{"compound": "monolayer TiS3 on Ti(11-20)", "method": "r2SCAN+rVV10", "remark": "the sheet didn't stay whole", "ideal work of separation (unrelaxed) [J/m^2]": 6.414, "interlayer distance [angstrom]": 1.558, "contact work function [eV]": 3.263, "vacuum level shift on adding the 2D layer [eV]": 1.566}
{"compound": "RhAs on GaN(10-10)", "method": "r2SCAN", "specific interfacial energy [J/m^2]": 1.74}